First-principles data

crystal; space group; case; theory; remark; ΔE_sub [eV]
B2 YAl; -; point defect Ta_{Y}, 1/16 substitution; PET-OMat-S (machine-learned potential); -; 1.93
tetragonal ZnV2O4; -; point defect Cd_{Zn}, 1/4 substitution; PBEsol; not the ground state; 1.12
In2Al2N3Sb; Pm, #6; point defect O_{N} (site 3 of 6), 1/12 substitution; MACE-MPA-0 (machine-learned potential); -; -2.63
CuAs7PS7Br; P21/c, #14; point defect Te_{Br}, 1/4 substitution; r2SCAN+D3(BJ); -; 2.27
NbTe5; Cmcm, #63; point defect Hf_{Nb}, 1/6 substitution; rVV10; -; -1.22
ScTiNi; P-62m, #189; point defect Nb_{Sc}, 1/9 substitution; HSE06; doubtful: it includes the strain energy of another functional's geometry; 0.88
MgZn3Se3Te; P3m1, #156; point defect I_{Te}, 1/4 substitution; PBEsol; -; 0.88
stannite Cu2HgGeS4; I-42m; Se substituting for Ge, 1 in 5; vdW-DF3-opt2; -; 2.28
Mg8LaSb6; R-3, #148; point defect Bi_{Sb}, 1/12 substitution; PBEsol; -; 0.38
Ta2RuCo5; Cmmm; Nb substituting for Ta, 1 in 8; HSE06; -; 0.33
GaP; P42/mnm, #136; point defect Se_{P}, 1/16 substitution; PBEsol; -; 0.53
α-Zn3P2; -; point defect Ru_{Zn} (site 3 of 3), 1/24 substitution; MACE-MPA-0 (machine-learned potential); -; 1.00
AlN; Fm-3m; Pd substituting for Al, 1 in 27; LDA; doubtful: it includes the strain energy of another functional's geometry; 6.30
La6In2CO; Fm-3m, #225; point defect Zn_{In}, 1/8 substitution; LDA; doubtful: it includes the strain energy of another functional's geometry; 1.40
Bi2Sb2Te3; R-3m; As substituting for Bi, 1 in 8; PBEsol; -; 0.13
BaLa2FeS5; I4/mcm, #140; point defect Cr_{Fe}, 1/4 substitution; SevenNet-l3i5 (machine-learned potential); -; -0.10